{"formula": "O7TiW2", "sg": "P1", "xc": "r²SCAN+U+rVV10", "energy of formation [eV/atom]": -2.42}
{"formula": "NiTi6N7", "sg": "C2/m", "xc": "r²SCAN", "largest atomic moment [μB]": 1.40, "magnetisation [T]": 0.00, "size of the spin polarisation at Fermi level [%]": 0.00, "lead of parallel spins over the best other order [meV per magnetic atom]": -76}
{"formula": "B2GeSe5", "sg": "Pbcn", "xc": "r²SCAN+rVV10", "computed least direct gap [eV]": 2.04}
{"formula": "Hf3Zn11", "sg": "Immm", "xc": "r²SCAN", "bulk modulus [GPa]": 118}
{"formula": "Cu2Se", "sg": "P-1", "case": "no spin", "xc": "r²SCAN+rVV10", "density [g/cm³]": 7.05, "cohesive energy [eV/atom]": 3.77, "experiment": "Cu2Se (cubic, Fm-3m): density 6.749 g/cm³ (303 K); Cu2Se (phase not stated): cohesive energy 3.34 eV per atom (heats of formation)"}
{"formula": "InNiO3", "sg": "P31c", "xc": "r²SCAN+U", "net moment [μB/atom]": 0.00}
{"formula": "Hf3V7CrAl", "sg": "P3m1", "xc": "r²SCAN", "remark": "the magnetic order is undecided", "largest atomic moment [μB]": 3.13, "magnetisation [T]": 0.00, "size of the spin polarisation at Fermi level [%]": 0.00}
{"formula": "Al3Bi4Ta3", "sg": "P21/c", "xc": "r²SCAN+rVV10", "net moment [μB/atom]": 0.00}